Computed values

compound; space group; case; theory; remark; result
amorphous In-Ga oxide (In:Ga = 1:2); -; "O atom (bonded to 3 Ga; 3.52 Å from the defect) at an O vacancy holding two H (charge +2; as one H on metal and a hydroxyl; the missing O was bonded to 3 Ga; nearest metals Ga at 2.0 Å, Ga at 2.1 Å, Ga at 2.3 Å, Ga at 2.8 Å and Ga at 3.1 Å)"; r2SCAN; "not checked against measurements; a learned potential made the glass; without the cell's charged background, about 0.2 eV higher per unit of positive charge; with the core hole its sign may differ"; "ΔE_B(O 1s, initial state) with respect to the pristine-film O average 0.06 eV; change in the atom's initial-state O 1s binding energy on introducing the defect 0.11 eV"
gallium zinc oxide (amorphous, 2 Ga per 1 Zn); -; "Ga atom (bonded to 4 O; to 5 O without the defect; 3.65 Å from the defect) at interstitial H (charge -1; as H on metal; nearest metals Ga at 1.6 Å, Ga at 2.7 Å, Zn at 3.0 Å, Zn at 3.0 Å and Ga at 3.1 Å)"; HSE06 on r2SCAN geometries; "such values missed their lab check; a learned potential made the glass; usually not the lowest form at this charge"; C_Q (e²qQ/h) of ⁷¹Ga -9.1 MHz
4H-SiC; P63mc; Ru on Si's site, 4H polytype, hexagonal (h) Si site, charge +1, 1 unpaired electron, no free-carrier scattering, 1e20 defects/cm³, averaged over directions; r2SCAN + T-matrix and Boltzmann transport; "this method missed its lab check on dopants that give free carriers; leaves out scattering by the defect's spin or reorientation; rough, as its electronic state depends on the k-points; sensitive to a small gap between the defect's levels"; κ_lat at 300 K with the defects modeled as pure mass disorder 184 W m⁻¹ K⁻¹
zinc-blende ZnS; F-43m; Ni-on-Zn substitution (Ni_Zn), total magnetic moment 2 μB for q = 0 and 1 μB for q = -1; DD-r2SCAN; -; "generalized coordinate change ΔQ, charge states 0/-1 1.89 amu^½ Å; largest atom displacement on changing charge state, 0/-1 0.09 Å"
LiF surface with (100) orientation; -; ligand transfer F* + SiI(CH3)3 → I* + SiF(CH3)3, which hands I to a top Li atom (originally bonded to 5 F), in-plane supercell area: 1.18 nm2; r2SCAN+rVV10; the product has a lower form; zero-point correction to ΔE_r, non-interacting reactants to non-interacting products 0.05 eV
surface-fluorinated monoclinic ZrO2(-111) (F coverage: 18.0 atoms/nm²); -; "reaction Zr(NH3)* + NH3(g) → Zr(NH3)2* at a top Zr atom (originally bonded to 6 F; already out on the surface, 6.4 Å from its lattice site), on a reconstructed surface, cell area 1.33 nm²"; r2SCAN+rVV10; "not checked against measurements; includes a rearrangement of the surface; the last uptake includes an O atom's return to its site; the surface has many rebuilt forms, and lower ones may exist; the surface is metastable, as it has a lower form"; reaction energy of the ligand uptake step -1.57 eV
gallium zinc oxide (amorphous, 1 Ga per 1 Zn); -; "Ga atom (bonded to 4 O; 3.46 Å from the defect) at interstitial H (charge +1; as a hydroxyl; nearest metals Ga at 2.3 Å, Zn at 2.4 Å, Zn at 2.5 Å, Ga at 2.7 Å and Ga at 2.8 Å)"; HSE06 on r2SCAN geometries; "such values missed their lab check; a learned potential made the glass"; C_Q (e²qQ/h) of ⁷¹Ga 37.4 MHz
H-terminated Si(100)-(2×1) (one H per dimer atom); -; band of the Hf-O stretch of O bonded to C and Hf (one mode per cell) at the reacting site after the step Si-H* + Hf(MeCp)2Me(OMe) → Si-Hf(MeCp)2(OMe)* + CH4, slab model with a cell area of 1.2 nm²; PBEsol; the product may have lower forms; harmonic frequency 477 cm⁻¹
monoclinic HfO2(001) film with Ti3AlC(001) top and bottom electrodes; -; "Al atom (bonded to 1 O at 1.86 Å and 7 Ti at 2.79 to 3.07 Å; bonded to the added O; in the electrode's outer plane) at interstitial O (1.9 Å into the monoclinic HfO2(001) from the electrode's outer plane) in a stack"; r2SCAN ΔSCF; "atoms' shifts narrowly missed their lab check; one small model of the interface; the stack's own moments are left out; the frozen core made Al's shifts 12% off in test molecules"; E_B(Al 2p) − mean E_B(Al 2p, defect-free electrode interior) 0.80 eV
rearranged amorphous SiO2 surface with free OH at an adsorbed HCl coverage of 5.5 nm⁻²; -; in-plane supercell area: 1.45 nm2; r2SCAN+rVV10; "a rebuilt layer, which a real surface needn't reach; from a provisional projection; one patch of a glass that a learned potential made"; "mean ICOHP of the intact Si–O back bonds before modification, for surface Si bonded to 1 Cl of the added atoms -8.80 eV; mean ICOHP of the intact Si–O back bonds after modification, for surface Si bonded to 1 added Cl -8.74 eV"
aluminum and vanadium co-doped tetragonal-phase Hf0.5Zr0.5O2 (P42/nmc), at 9.38% and 9.38% of cation sites, respectively; -; fully relaxed Hf13Zr13Al3V3O64 supercell, one special quasi-random structure; PBEsol; "the same calculation in r2SCAN+rVV10 missed its lab check; the tetragonal cell is distorted, and is tetragonal only on average"; "average clamped static dielectric constant 28.9; lowest principal clamped static permittivity ε^S 19.5; intermediate principal low-frequency dielectric constant at constant strain, ionic plus electronic 28.4; largest principal low-frequency dielectric constant, clamped (fixed strain) 38.9"
a 6-layer stack of WS2 in AbA BcB AbA CaC AbA BcB stacking; -; sites lettered from the bottom, anions in capitals; LDA; not checked against measurements; "mean electrostatic potential at the atomic positions in layer 2 referenced to that in layer 1 (bottom layer counted first) -65.9 mV; mean electrostatic potential at the atomic positions in layer 3 referenced to that in layer 2 (bottom layer counted first) 77.4 mV; mean electrostatic potential at the atomic positions in layer 4 referenced to that in layer 3 (bottom layer counted first) 78.0 mV; mean electrostatic potential at the atomic positions in layer 5 referenced to that in layer 4 (bottom layer counted first) -78.1 mV; mean electrostatic potential at the atomic positions in layer 6 referenced to that in layer 5 (bottom layer counted first) -91.3 mV"
gaseous SiCl2(PH3); -; name: dichloro(phosphine)silicon; binary-encounter-Bethe (BEB) theory on Hartree-Fock orbitals with an ωB97M-V threshold; this method missed its lab check; peak electron-impact total ionization cross section (TICS) 14.4 Å²
ZnInGaO4; R3m; Be on Zn's site, ordered model, neutral, 1e20 defects/cm³; r2SCAN + T-matrix and Boltzmann transport; "this method missed its lab check; the real, disordered material conducts heat much less well"; lattice thermal conductivity along the c axis at 300 K 16.1 W m⁻¹ K⁻¹
GaAl3P4; P-43m; Si-on-P substitution (Si_P), atomically ordered alloy; DD-RSH-CAM; this method missed its lab check; "(+/0) CTL above the VBM 0.31 eV; (+/0) CTL below the CBM 2.15 eV; (0/-) CTL above the VBM 0.74 eV; (0/-) CTL below the CBM 1.72 eV"
F_O in amorphous In-Ga-Zn-O (In:Ga:Zn = 2:2:1); -; replacing O that was bonded to In at 2.10, 2.11, 2.16 and 2.65 Å, Fermi energy at the conduction band edge, with respect to ½F2 and ½O2; HSE06; "a learned potential made the glass; not checked against measurements; one site in one model"; defect formation energy, q = +1 -0.92 eV
SiO2 on (1-100) GaN; -; "O atom (bonded to 3 Si at 1.79 to 1.85 Å; 4.3 Å from the defect's centre; 4.5 Å into the amorphous SiO2 from the interface) at an O vacancy (charge +2; 5.5 Å into the amorphous SiO2 from the interface) in a stack"; PBEsol ΔSCF on HSE06 geometries; "atoms' shifts narrowly missed their lab check; one small model of the interface"; "E_B(O 1s, with defect) − E_B(O 1s, same atom without defect) 2.98 eV; initial-state O 1s binding energy shift relative to the same atom in the defect-free structure 3.44 eV; final-state component of the O 1s CLS vs. the same atom in the defect-free cell -0.46 eV"
amorphous La2Si2O7 network; -; one Kr atom, in the limiting constriction of one cell, whose centre lies 1.98 Å from the nearest atom of the undistorted network, shortest contact 2.78 Å for Kr···O; r2SCAN on r2SCAN+rVV10 geometries; "not checked against measurements; a learned potential made the glass; bonds of the glass change; the gas only turns or shifts at the saddle; a lower path may be missing; counted from a lower form of the glass"; migration barrier from the lowest-energy site to the highest saddle point on the most favorable path through the glass 3.01 eV
product complex of the gas-phase ligand exchange Al(N(CH3)2)3 + Si2H6 → AlH(N(CH3)2)2 + CH3N(CH3)SiH2SiH3; -; singlet spin state; PBE0-D3(BJ)//ωB97X-D3(BJ); not checked against measurements; enthalpy at 298 K with respect to the infinitely separated reactants -57.3 kJ/mol
O-covered Ag(100) at a coverage of 9.0 O atoms/nm², starting from the clean surface; -; reaction 1/2 O2(g) → O(surface), in-plane supercell area: 1.33 nm2; RPBE//r2SCAN+rVV10; "r2SCAN+rVV10 missed its lab check; a rebuilt layer, which a real surface needn't reach"; "mean energy change of the reaction on going from zero to this coverage -0.18 eV; average reaction energy from 6.0 per nm² to this coverage -0.23 eV"
parallel bilayer of GaSe-type AlSe on SnS2 in AbC AbbA stacking; -; anion positions in capital letters, lowest plane first, strained to remove the lattice mismatch; rev-vdW-DF2; not checked against measurements; "potential step (top vacuum minus bottom vacuum) 167.2 mV; frequency of the shearing vibration between rigid layers 18.4 cm⁻¹; interlayer breathing mode frequency in the rigid-layer approximation 31.1 cm⁻¹"
AlClI3* → AlI3* + Cl* on Al/Cu-terminated η2-CuAl(001) (axes b < c < a); -; -; r2SCAN+rVV10//rev-vdW-DF2; this method puts whole depositions too far uphill; reaction energy with each species adsorbed separately -0.07 eV
h-BN; P63/mmc; Si on B's site next to a vacancy of N, at the measured lattice, charge +2; r2SCAN; the vacancy's electrons may be shared out unevenly; "average net Bader charge of 2 nitrogen atoms at a distance of 3.0 Å from the defect centre -2.21 e; average net Bader charge of 2 boron atoms at a distance of 3.3 Å from the defect centre 2.23 e; Bader charge on a single B atom at 3.4 Å from the defect centre 2.21 e"
zircon (ZrSiO4); -; defect pair of a F-on-O substitution and a H interstitial defect (F_O–H_i), charge -1, spin 1/2, about C1 symmetry, nucleus: Si with 1 H at 1.46 Å, 3 O at 1.65 to 1.68 Å and 1 F at 1.96 Å, 3.63 Å from the atom with the most spin; HSE06; -; "atomic spin population (Voronoi partitioning) 0.010 electrons; site-projected net spin of s character (PAW sphere) 0.007 electrons; l = 1 component of the spin population in the atom's PAW sphere 0.005 electrons"
alpha-Al2O3; R-3c; Re-on-Al substitution (Re_Al), charge +1, spin 3/2, about C3 symmetry, nucleus: Re with 6 O at 1.98 to 2.02 Å, part of the defect and with the most spin; r2SCAN on HSE06 geometries; -; atomic spin population (Voronoi partitioning) 2.218 electrons
CdSe; F-43m; under (111)[1-10] shear, all other stress components relaxed; RPBE; -; "shear stress based on instantaneous area at a shear strain γ of 21% 1.93 GPa; shear stress based on instantaneous area at a shear strain γ of 24.5% 2.13 GPa; shear stress based on instantaneous area at a shear strain γ of 28% 2.30 GPa; shear stress based on instantaneous area at a shear strain γ of 31.5% 2.42 GPa; shear stress based on instantaneous area at a shear strain γ of 35% 2.50 GPa; shear stress based on instantaneous area at a shear strain γ of 36.9% 2.51 GPa"
clean AlN(000-1)-2×2 with Al adatoms; -; "reaction HCl(g) → Cl* + H* (dissociative adsorption; Cl goes to the Al adatom and H to the N rest atom) at an adatom and the nearest rest atom (bare Al and bare N), 1.00 nm² cell"; RPBE//r2SCAN+rVV10; not checked against measurements; ΔE_rxn from the separated reactants to the product -3.81 eV
clean In0.5Ga0.5P(110); -; "reaction Ga(CH3)3(g) → Ga(CH3)2* + CH3* (dissociative adsorption; Ga(CH3)2 goes to the P atom and CH3 to the Ga atom) at two bonded surface atoms (bare Ga and bare P), 1.36 nm² cell"; rev-vdW-DF2//r2SCAN+rVV10; "not checked against measurements; one random arrangement of the alloy"; reactant adsorption energy (negative if bound) -0.98 eV
bare anatase TiO2(101); -; "surface Ti atom (bonded to 5 O, and to Cl of the adsorbate; 0.7 Å below the adsorbate-free surface's top heavy atom; one of 2 alike) beside intact adsorbed TaCl5, coverage 0.86 per nm²"; r2SCAN on r2SCAN+rVV10 geometries; less sure, as electrons probably drifted into a level that the hole pulls down; Bader charge of Ti with the core hole (hole charge included) 2.07 e
gaseous PtF(acac)⁺; -; cation of: (acetylacetonato)fluoroplatinum; ωB97M-V//ωB97X-D3(BJ); -; multiplicity of the most stable spin state 2
GaAs; F-43m; B on Ga's site at the Ga core of the 30° Shockley partial, Burgers vector 1/6⟨112⟩, line along ⟨110⟩, glide plane (111), core structure: glide set, with its core atoms paired along the line, one defect per 16.0 Å of line; HSE06 on r2SCAN geometries; not checked against measurements; "lowest-formation-energy charge state in the dislocation core, E_F at midgap 0.00 e; equilibrium charge state q in the bulk for E_F = E_VBM + E_g/2 0.00 e"
Si(CH2OH)(OH)2-OSiH3 + F⁻ Si-O bond-cleavage step in water, on a cluster model of a low-κ film or silane monolayer; -; 3 added explicit waters, c(etchant) = 1 mol/L, along the associative path; DLPNO-CCSD(T)/CBS//B3LYP-D4 plus ωB97M-V/SMD solvation; this method missed its lab check; "Gibbs energy of activation at 25 °C taken as the largest increase from the reactants or any preceding minimum 56.5 kJ/mol; per-bond log10 TST rate (rate in s⁻¹) for 1 M etchant at T = 25 °C 2.9"